Formula, Method, Remark, ε_static
amorphous Ge25Se60Te15, r²SCAN+rVV10, a learned potential made the glass, 11.2